First-principles data

Within DFT-PBEsol, MnS in Cmc21 (on the lattice of MnSe) is found to have a ⟨dNN⟩ of 2.446 Å and a S-site bond length averaged over the 4 nearest neighbours of 2.470 Å. Li4WO4 in I4/m, No. 87 (uniaxially strained by -1.5% along [100], zero transverse strain) was studied in DFT-PBEsol, where its ⟨dNN⟩ equals 1.896 Å, its min. Li–1NN distance equals 1.891 Å and its longest Li–X distance (X = first-shell neighbor) equals 2.044 Å. Within PBE+D3(BJ), TiSn2S4Se2 in P-3m1, No. 164 (under biaxial strain of +1.6% in the (0001) plane, other dimensions fixed) is found to have a ⟨dNN⟩ of 2.581 Å, a min. Sn–1NN distance of 2.595 Å and a longest Sn–X distance (X = first-shell neighbor) of 2.691 Å. Within DFT-PBEsol, CoFe in Amm2 (+2.4% biaxial strain in the (100) plane, other dimensions held) is found to have a ⟨dNN⟩ of 2.440 Å, a min. Co–1NN distance of 2.440 Å and a longest Co–X distance (X = first-shell neighbor) of 2.494 Å.